First-principles data

| compound | space group | method | interband ε2 (3 eV) | interband ε2 (5 eV) |
|---|---|---|---|---|
| La2AgAu | Pmc21 | r²SCAN | 8.4 | 5.7 |